Simulation summary

freestanding (111)-oriented nonpolar Pbcn HfO2 thin film with a thickness of 5 cation layers, indices based on a 4.9 × 5.7 × 5.2 Å unit cell, +1.5% in-plane biaxial strain, no adsorbates / r²SCAN+rVV10 (remark: the same calculation in HSE06 missed its lab check; the k-mesh can miss a band edge) / ionisation energy (from the bulk band edge, mean of both faces): 7.74 eV
unsupported 8-cation-layer Hf0.5Zr0.5O2 (001) slab cleaved from the monoclinic P21/c phase, bare, with alternating planes of hafnium and zirconium / one-shot HSE06 on r²SCAN+rVV10 orbitals and geometries (remark: not checked against measurements; the k-mesh can miss a band edge) / ionisation energy (face with the higher vacuum level): 8.07 eV / ionisation energy (face with the lower vacuum level): 7.90 eV / electron affinity (face with the higher vacuum level): 3.06 eV / electron affinity (face with the lower vacuum level): 2.89 eV / calculated band gap (counting any surface states): 5.01 eV
unsupported 4-cation-layer (001) slab cleaved from ferroelectric o-ZrO2 (Pca21), P ∥ c, OH⁻(ads) on the P+ face and H⁺(ads) on the P− face, 1 of each per 27 Å² cell / one-shot HSE06 on r²SCAN+rVV10 orbitals and geometries (remark: not checked against measurements; sensitive to the arrangement of H; the k-mesh can miss a band edge) / ionisation energy (polarization's positive face): 7.15 eV / ionisation energy (polarization's negative face): 7.21 eV / electron affinity (polarization's positive face): 2.30 eV / electron affinity (polarization's negative face): 2.36 eV / calculated band gap (counting any surface states): 4.85 eV